Simulation summary

* individual molybdenum adatom on a two-monolayer pseudomorphic palladium film on Cu(100): GGA-PBEsol (remark: not checked against measurements; it may sink or react before it hops; the adatom is partly embedded, or the surface buckles under it; probably depends on the cell's size; functionals disagree on its spin; the added element's arrangement is assumed) barrier for exchange with a surface atom 0.259 eV
* single molybdenum adatom on Ta(110) whose surface layer is a quarter Si: r2SCAN+rVV10 (remark: not checked against measurements; a lower route may have been missed; the adatom is metastable, as it's lower once it enters or rearranges the surface; it may sink or react before it hops; the added element's arrangement is assumed) barrier for exchange with a surface atom 0.905 eV